Simulation summary

| crystal | symmetry | method | bulk modulus [GPa] |
|---|---|---|---|
| Al3 C4 Ca2 | C2/m | r²SCAN | 112 |
| K3BaCoHf4O12 | P3m1 | r²SCAN+rVV10 | 138 |
| Ce1 Hf7 O16 | P1 | r²SCAN | 212 |
| Bi1 Sc6 Se5 | C2/m | r²SCAN | 82 |
| Ba3 Br2 Si1 Te4 | Cmc2_1 | r²SCAN | 25 |
| NiP2 | Pnnm | GGA-PBEsol | 162 |
| Al9 Sb7 Te3 | Cm | r²SCAN+rVV10 | 41 |
| Ta1 W6 | R-3m | r²SCAN+D4 | 308 |
| Al4 Ca3 Mg2 P2 Si4 | P-3m1 | r²SCAN | 65 |
| F24 Ge4 Hg9 Y2 | P-1 | r²SCAN+D4 | 30 |
| N1 O1 Ta1 | Pca2_1 | r²SCAN | 241 |
| Ag1 In2 Rb1 Te4 | C2/c | r²SCAN | 23 |
| Ge5 N4 Sr7 | P2_1/m | r²SCAN+rVV10 | 55 |
| Ca1 Cu1 Ni1 O4 | Pnma | r²SCAN | 181 |
| tetragonal BiOI | - | r²SCAN+rVV10 | 37 |
| Li6Mg2CdSi3Te12 | I-4 | r²SCAN | 28 |
| HgPtTe | F-43m | r²SCAN+rVV10 | 104 |
| Mo1 S3 Se3 Sn1 Ta2 | P-1 | r²SCAN | 66 |
| ordered Hg0.5Zn0.5Te | Pna2_1 | r²SCAN | 44 |
| B4 Be1 Cr3 Si1 | Imm2 | GGA-PBEsol | 267 |
| Ge7 Ti9 | P312 | GGA-PBEsol | 132 |
| Hf1 Si1 Zr1 | Fmmm | r²SCAN | 140 |
| C3 Zr4 | C2/m | GGA-PBEsol | 180 |
| Ca2 Na7 Pd1 | P4/nmm | r²SCAN | 12 |